DFT results

According to DFT-r2SCAN, Cl<sub>i</sub> in Ni<sub>3</sub>Si in Pm-3m (another low site, Cl next to 6 Ni and 2 Si, host Ni displaced off the lattice sites, 1.24 Å from the nearest ideal Ni site) (remark: not checked against measurements; the small cell strains the interstitial, raising its energy) has a ΔE without ZPE vs. the lowest-energy r2SCAN site (Cl next to 6 Ni) of 0.03 eV. At the transition-state theory with Eckart tunneling on PW6B95-D3(BJ)//ωB97X-D3(BJ) level, vapor-phase GeH<sub>2</sub> insertion into a bond of Si(CH<sub>3</sub>)<sub>4</sub> producing CH<sub>3</sub>GeH<sub>2</sub>Si(CH<sub>3</sub>)<sub>2</sub>CH<sub>3</sub> (remark: the same calculation in ωB97M-V missed its lab check on rates; may be far slower at low pressure) shows a log10 rate constant (cm3 molecule-1 s-1, 100 °C, high-P limit) of -22.9, a log10 rate constant (cm3 molecule-1 s-1, 200 °C, high-P limit) of -21.0, a log10 rate constant (cm3 molecule-1 s-1, 300 °C, high-P limit) of -19.7 and a log10 rate constant (cm3 molecule-1 s-1, 400 °C, high-P limit) of -18.8. At the rev-vdW-DF2 level, the band of the bend of OH bonded to two Hf (the highest in wavenumber of 4 such; one mode per cell) at the reacting site before the step O-H* + O-MoO2Cl* → (O)2MoO2* + HCl (earlier: MoO2Cl2 binds at O-H and loses Cl as HCl) on hydroxylated m-HfO<sub>2</sub>(-111) surface (OH coverage: 2.3 nm⁻² terminal, 2.3 nm⁻² bridging) (1.3 nm² cell) (remark: not checked against measurements; other bonds also changed, which the equation doesn't show) shows a surface-normal component of the infrared intensity per cell of 0.2 km/mol. At the HSE06 on r2SCAN geometries level, an O atom (bonded to 1 In and 2 Ga; 3.64 Å from the defect) at interstitial H (charge +1; as a hydroxyl; nearest metals Ga at 2.2 Å, Zn at 2.4 Å, Ga at 2.7 Å, In at 2.8 Å and In at 2.9 Å) in amorphous In-Ga-Zn oxide (In:Ga:Zn = 1:4:1) (remark: such values missed their lab check; a learned potential made the glass) shows a ¹⁷O NMR quadrupolar coupling parameter C_Q of -4.97 MHz.